According to r²SCAN, Ge3SiO8 (C2/m) (-1% strain applied along the [001] axis) has a hole mass (harmonic mean over directions) of 1.295 m_e, an energy relative to the unstrained cell of 0.632 meV/atom and a uniaxial stress, positive in tension of -2.468 GPa.
According to PBE+D3(BJ), In2Ga2SSe3 (P3m1) ((0001) biaxial strain, ε = +1.2%) has a hole mass (harmonic mean over directions) of 0.324 m_e, an energy relative to the unstrained cell of 1.916 meV/atom and a mean in-plane stress, positive in tension of 1.036 GPa.
According to PBEsol, a nanosheet of Ge4SeS7 has a hole mass (harmonic mean over directions) of 0.346 m_e.
According to r²SCAN, KTaO3 (Pnma) has a hole mass (harmonic mean over directions) of 1.740 m_e.
According to GFN1-xTB (tight binding), Ge3Si5 (Cm) (+1.5% [100] uniaxial strain, lateral dimensions fixed) has a hole mass (harmonic mean over directions) of 0.190 m_e, an energy relative to the unstrained cell of 2.289 meV/atom and a uniaxial stress, positive in tension of 2.125 GPa.
According to PBEsol, a nanosheet of MoTe2 (uniaxially strained in-plane by -1.6%, normal to a shortest lattice vector) has a hole mass (harmonic mean over directions) of 0.717 m_e, an energy relative to the unstrained cell of 2.641 meV/atom and a uniaxial stress, positive in tension of -1.471 N/m.
At the PBEsol level, La2ScInO6 (P21/c) ((001) biaxial strain, ε = +2.4%) shows a hole mass (harmonic mean over directions) of 1.258 m_e, an energy relative to the unstrained cell of 12.69 meV/atom and a mean in-plane stress, positive in tension of 6.122 GPa.
According to PBE, ZnSnO3 (C2/m) (remark: doubtful) has a hole mass (harmonic mean over directions) of 2.870 m_e.
According to PBEsol, TiSi3O8 (Cmmm) (-2.4% biaxial (100) strain at constant perpendicular cell length) has a hole mass (harmonic mean over directions) of 1.456 m_e, an energy relative to the unstrained cell of 24.76 meV/atom and a mean in-plane stress, positive in tension of -19.96 GPa.
According to PBE, GeSiO4 (Fmmm) (at 16 GPa) (remark: doubtful) has a hole mass (harmonic mean over directions) of 1.761 m_e.
At the LDA level, orthorhombic SiSe2 (+3% biaxial (100) strain at constant perpendicular cell length) (remark: doubtful: it relaxed to a cell whose proportions differ from the given one's by over 8%) shows a hole mass (harmonic mean over directions) of 1.086 m_e, an energy relative to the unstrained cell of 10.85 meV/atom and a mean in-plane stress, positive in tension of 2.135 GPa.
At the mBJ level, LiInS2 (P3m1) (remark: doubtful) shows a hole mass (harmonic mean over directions) of 1.331 m_e.
At the LDA level, Ga2B2N3As (Pmm2) (pressure: 2 GPa) shows a hole mass (harmonic mean over directions) of 1.145 m_e.
According to revPBE, Ga2Al2SnO8 (C2/m) (+2% strain applied along the [001] axis) has a hole mass (harmonic mean over directions) of 2.775 m_e, an energy relative to the unstrained cell of 2.906 meV/atom and a uniaxial stress, positive in tension of 4.022 GPa.
At the PBE level, LiAgCl2 (P3m1) (remark: doubtful) shows a hole mass (harmonic mean over directions) of 2.287 m_e.
At the PBEsol level, ZrSi3O8 (P2/m) shows a hole mass (harmonic mean over directions) of 1.750 m_e.